According to ωB97M(2)//PBE0-D3(BJ), the gas-phase reaction ZrCp2Cl2 → ZrCp2Cl + Cl (remark: not checked against measurements) has an enthalpy of reaction at 298 K of 428.0 kJ mol⁻¹.
According to rev-vdW-DF2//PBE0-D3(BJ), the gas-phase reaction PtF3 → PtF2 + F (remark: not checked against measurements; spin-orbit coupling is treated only roughly) has an enthalpy of reaction at 298 K of 262.1 kJ mol⁻¹.
According to PBE0-D3(BJ), the gas-phase reaction Sc(NEtMe)3 + NH3 → Sc(NH2)(NEtMe)2 + HNEtMe (remark: not checked against measurements) has an enthalpy of reaction at 298 K of 2.2 kJ mol⁻¹ and a ΔrS(298 K, 1 bar) of 43 J/(mol K).
According to r²SCAN-D4//PBE0-D3(BJ), the gas-phase reaction cyclo[CH(CH(CH3)2)CH2CH2CH(CH3)CH2CH2] → cyclo[CH(CH3)CH2CH2CHCH2CH2] + CH3CHCH3 (remark: not checked against measurements) has an enthalpy of reaction at 298 K of 299.3 kJ mol⁻¹.
At the r²SCAN-D4//ωB97X-D3(BJ) level, Ir(CH2CHCH2)(CO)3 + HI → IrI(CO)3 + CH3CHCH2 (gas-phase protonolysis) (remark: the same calculation in ωB97M-V missed its lab check on transition metals' reaction enthalpies) shows a ΔH_rxn at 298 K of -85.2 kJ mol⁻¹.
At the ωB97M(2)//PBE0-D3(BJ) level, the gas-phase reaction GeMe3(vinyl) → GeHMe3 + C2H2 (remark: not checked against measurements) shows an enthalpy of reaction at 298 K of 163.7 kJ mol⁻¹.
At the CCSD(T)//ωB97X-D3(BJ) level, the gas-phase ligand exchange SiH(CH3)3 + AlH3 → SiH2(CH3)2 + AlH2(CH3) (remark: not checked against measurements) shows a ΔH_rxn at 298 K of 0.9 kJ mol⁻¹.
At the PBE0-D3(BJ) level, the gas-phase reaction PI3 + NH3 → PI2(NH2) + HI (remark: not checked against measurements) shows an enthalpy of reaction at 298 K of 21.3 kJ mol⁻¹ and a ΔrS(298 K, 1 bar) of 11 J/(mol K).